compound & system & method & remark & result \\
\hline
bare monoclinic HfO2(-111) & one impact of a neutral 25 eV H atom, incident along the normal, aimed at a point 0.1 Å from the highest Hf atom, on a line that passes 1.69 Å from O at the top and 0.10 Å from Hf 0.9 Å below the top, slab at 0 K, at the moment of the greatest force on the projectile & r²SCAN molecular dynamics & one trajectory, not a mean & F_net on the projectile 97.7 eV/Å; projectile distance to the closest hafnium atom 0.84 Å; instantaneous penetration depth of the projectile from the topmost host atom (negative above it) 0.07 Å; instantaneous projectile kinetic energy 0.68 eV \\
clean W(100) surface & one impact of a neutral 8 eV He atom, incident along the normal, on a line that passes 1.16 Å from W at the top and 1.63 Å from W at the top, slab at 0 K, at the moment of the greatest force on the projectile & r²SCAN molecular dynamics & one trajectory, not a mean & F_net on the projectile 17.6 eV/Å; projectile distance to the closest tungsten atom 1.35 Å; instantaneous penetration depth of the projectile from the topmost host atom (negative above it) -0.52 Å; instantaneous projectile kinetic energy 0.75 eV \\